Simulation summary

DFT (PBEsol) gives the Te_Br defect (next to 2 K, 3 Rb and 1 Tl) in Rb2KTlBr4 (rubidium potassium thallium bromide) in P2/m (1 in 16) an energy of substitution of 3.0 eV. vdW-DF2 gives Pb substituting for Si (4-fold site) in CaNiSi2 in C2/c (1 in 16) (remark: doubtful: it includes the strain energy of another functional's geometry) an energy of substitution of 1.6 eV. r²SCAN+D3(BJ)-ATM predicts that the C_O defect in La9Al3O2 (lanthanum aluminum oxide) in P-3m1 (1 in 4) has an energy of substitution of 5.1 eV. DFT (r2SCAN) predicts that the F_S defect in NbS (niobium sulfide) in P3m1 (1 in 18) has an energy of substitution of 0.0 eV. DFT (r2SCAN) predicts that the Cu_In defect (11-fold site) in intermetallic Pd2In3 in P-3m1 (1 in 18) (remark: doubtful) has an energy of substitution of 1.0 eV. BEEF-vdW gives the C_Se defect (6-fold site) in Ti3Se4 (titanium selenide) in P63/m (1 in 16) (remark: doubtful: it includes the strain energy of another functional's geometry) an energy of substitution of 2.0 eV. r²SCAN+D3(BJ)-ATM gives Bi substituting for Si in Ca3SiO in Pm-3m (1 in 7) an energy of substitution of -0.8 eV. MACE-MPA-0 (machine-learned potential) gives the Ag_Pd defect (site 3 of 3) in intermetallic Pd5Zn6 in C2/m (1 in 15) an energy of substitution of 1.1 eV. DFT (PBEsol) gives the Sn_Ru defect in RuCuO4 (ruthenium copper oxide) in Pnc2 (1 in 4) (remark: doubtful: a missing or small moment may come from starting with too little spin, or none) an energy of substitution of -0.3 eV. PET-MAD-S 1.6 (machine-learned potential) predicts that the Se_S defect in S2Sc3Te2 in P-1 (1 in 10) has an energy of substitution of 0.5 eV. DFT (r2SCAN) predicts that the Ta_Cu defect (site 1 of 2) in famatinite (Cu3S4Sb) (1 in 12) has an energy of substitution of -0.6 eV. PET-MAD-S 1.6 (machine-learned potential) predicts that the Re_Ti defect in AlB2-type B2Ti (1 in 8) has an energy of substitution of 2.9 eV. vdW-DF-cx predicts that the Zn_Al defect in Pb2AlTaO6 (lead aluminum tantalum oxide) in R-3 (1 in 4) (remark: doubtful: it includes the strain energy of another functional's geometry) has an energy of substitution of 6.1 eV. PET-OMat-S (machine-learned potential) gives Hf substituting for Sn in ilmenite CdSnO3 in R-3 (1 in 8) an energy of substitution of -5.3 eV. DFT (r2SCAN) predicts that Zn substituting for Li (site 2 of 2) in Li3AlGa2O6 in C2/m (1 in 12) has an energy of substitution of 5.0 eV. DFT (r2SCAN) predicts that the As_P defect (site 1 of 2) in La4P2SbSe in P2/m (1 in 8) has an energy of substitution of 0.0 eV. MACE-MPA-0+D3(BJ) (machine-learned potential) gives the Sn_Sc defect in ClSSc in Pmmn (1 in 8) an energy of substitution of 4.4 eV. SevenNet-0 (machine-learned potential) gives the Ni_Ir defect (next to 4 Ir and 8 Nb) in intermetallic Nb3Ir4Zn in P4/mmm (1 in 16) an energy of substitution of 1.1 eV. vdW-DF2 predicts that the Ba_La defect in LaPd5P (lanthanum palladium phosphide) in P4/mmm (1 in 4) has an energy of substitution of 1.6 eV. r²SCAN+D3(BJ) gives the P_N defect (site 2 of 3) in CN2Nb3 in P-6m2 (1 in 16) an energy of substitution of 2.8 eV. hybrid DFT (HSE06) gives the Bi_Hg defect in ordered Mg0.75Hg0.25Se in Pmn21 (1 in 4) an energy of substitution of 1.5 eV. DFT (r2SCAN) predicts that Cu substituting for Si in β-Y2Si2O7 in C2/m (1 in 6) has an energy of substitution of 10.5 eV. DFT (PBEsol) predicts that the F_O defect (site 3 of 4) in mullite-type Bi2Fe4O9 (1 in 18) (remark: not the ground state; doubtful: the cells may be in different spin or electronic states, so their differences needn't come from the stated change) has an energy of substitution of 0.6 eV. DFT-LDA gives C substituting for N (next to 2 Ga, 3 Sc and 1 Y) in Y3Sc2GaN6 in Cm (1 in 18) (remark: doubtful: it includes the strain energy of another functional's geometry) an energy of substitution of 3.9 eV. GAM gives the Ca_La defect in BaLaCuSe3 (barium lanthanum copper selenide) in Pnma (1 in 8) (remark: doubtful: it includes the strain energy of another functional's geometry) an energy of substitution of 1.6 eV. hybrid DFT (HSE06) predicts that the Sn_Sb defect in YScSb2 (yttrium scandium antimonide) in R-3m (1 in 14) (remark: doubtful: it includes the strain energy of another functional's geometry) has an energy of substitution of 1.5 eV. r²SCAN+D3(BJ) predicts that the Cd_In defect (site 3 of 5) in AlAsIn5N5 in P1 (1 in 10) has an energy of substitution of 0.9 eV. DFT (PBEsol) gives the Se_Sb defect in BiCu2K4Sb in Amm2 (1 in 4) (remark: doubtful) an energy of substitution of -0.6 eV. r²SCAN+D3(BJ)-ATM predicts that Zn substituting for Hf in 1T-HfS2 in P-3m1 (1 in 9) has an energy of substitution of 6.3 eV. DFT (PBEsol) gives the S_N defect (next to 4 Sc and 1 Y) in YSc2N3 (yttrium scandium nitride) in Cmcm (1 in 18) an energy of substitution of 0.8 eV. DFT-LDA predicts that Cd substituting for Sb in Sn4SbAs2 in I-42m (1 in 5) has an energy of substitution of -0.1 eV. hybrid DFT (HSE06) predicts that the Sr_Ba defect in intermetallic BaTiBi3 in P63/mmc (1 in 6) (remark: doubtful: it includes the strain energy of another functional's geometry) has an energy of substitution of 0.6 eV.